First-principles data

| Formula | Symmetry | Case | Method | Remark | Result |
|---|---|---|---|---|---|
| rhombohedral TiMn<sub>2</sub>ZnO<sub>6</sub> | R3 | - | revPBE0 | - | theoretical bandgap energy 3.42 eV |
| trigonal RuNiAl<sub>3</sub> | P3m1 | - | PBEsol | - | volume 14.5 Å³/atom |
| neodymium cobalt oxide Nd2CoO4 | No. 139 | - | PBEsol | doubtful | c lattice constant 12.02 Å |
| trigonal TiMnSb<sub>2</sub> | P-3m1 | spins up-up-down | HSE06 | - | theoretical bandgap energy 0.00 eV |
| rhombohedral Zn<sub>4</sub>Cd<sub>2</sub>MgTe<sub>7</sub> | R3m | at 2 GPa | HSE06 | - | theoretical bandgap energy 1.92 eV |
| CrBiTe2 | R-3m | - | SevenNet-l3i5 (machine-learned potential) | - | incompressibility 46 GPa |
| tetragonal InPd<sub>2</sub>Hf | P4/mmm | +1.5% uniaxial strain along [100], other dimensions held | LDA (VWN) | - | DOS near E<sub>F</sub> (about ±0.2 eV) 0.522 states/eV per atom; mean Fermi speed 4.042 10⁵ m/s |
| monoclinic SnZnAg<sub>2</sub>STe<sub>3</sub> | Cm | - | PET-MAD-S 1.6+D3(BJ) (machine-learned potential) | - | formation energy -0.30 eV per atom |
| monoclinic Sn<sub>3</sub>Cd<sub>2</sub>O<sub>8</sub> | C2/m | - | r²SCAN | - | Θ<sub>D</sub> (elastic) 327.4 K |
| BiZnPTe | R-3m | +1% biaxial strain in the (0001) plane, other dimensions held | PET-OMat-S+D3(BJ) (machine-learned potential) | - | E<sub>strain</sub> 1.606 meV per atom; mean biaxial stress (tension positive) 1.018 GPa |
| Mg2V2O7 | P-1 | +3% biaxial strain in the (001) plane, other dimensions held | PBEsol | doubtful | harmonic mean of the directional hole effective masses 2.998 mₑ |
| monoclinic TlNiTe | C2/m | - | HSE06 | - | formation energy -0.21 eV per atom |
| Cr2S3Se | P3m1 | +1% biaxial strain in the (0001) plane, other dimensions held | r2SCAN+D3(BJ) | - | E<sub>strain</sub> 2.623 meV per atom; mean biaxial stress (tension positive) 2.518 GPa |
| trigonal Ga<sub>3</sub>In<sub>3</sub>N<sub>5</sub>As | P3m1 | - | PBEsol+D3(BJ) | doubtful: it includes the strain energy of another functional's geometry | formation energy -0.13 eV per atom |
| monoclinic Sr<sub>2</sub>Mg<sub>2</sub>SiGa | P2<sub>1</sub>/m | - | PET-OMAD-S (machine-learned potential) | - | lowest Γ-point phonon frequency excluding acoustic modes (imaginary reported as negative) 77.64 cm⁻¹ |
| rhombohedral PtSe | R-3m | - | optB88-vdW | - | volume 20.9 Å³/atom |
| LaAlBi2 | P6/mmm | - | MACE-MPA-0 (machine-learned potential) | - | volume 30.7 Å³/atom |
| Pt3Si | Pm-3m | - | HSE06 | - | elastic constant C<sub>44</sub> 77.43 GPa; Poisson's ratio (Voigt–Reuss–Hill average) 0.380; speed of sound (longitudinal, polycrystalline) 4.448 km/s; transverse acoustic velocity v<sub>T</sub> in polycrystalline form 1.954 km/s; Θ<sub>D</sub> (elastic) 269.4 K |
| tetragonal Sn<sub>2</sub>InAu<sub>4</sub>Sb | I4/mmm | - | PBEsol | without LO-TO splitting | ω<sub>max</sub>(Γ) 144 cm⁻¹ |
| monoclinic HgAu<sub>2</sub>GeTe<sub>2</sub>S<sub>2</sub> | C2 | on the lattice of Ag2HgGeTe2S2 | r²SCAN | doubtful: this method may have relaxed the cell to another structure than the given one | theoretical minimum direct band gap 1.114 eV |
| cubic Sr<sub>6</sub>N<sub>2</sub>BiSb | Fm-3m | - | WC | - | theoretical bandgap energy 0.29 eV |
| Cu | - | - | PBEsol | - | DOS near E<sub>F</sub> (about ±0.2 eV) 0.299 states/eV per atom; mean Fermi speed 10.91 10⁵ m/s |
| C28H14Cl2N4 | P-1 | +0.75% biaxial strain in the (001) plane | HSE06+D3(BJ) | doubtful: the k-mesh, or the interpolation on it, may be too coarse | theoretical bandgap energy 0.23 eV |
| monoclinic AgCNS | - | +6.75% shear strain between [100] and [010] | PBEsol | doubtful: it relaxed to a cell whose proportions differ from the given one's by over 8% | conduction-band effective mass 0.61 mₑ |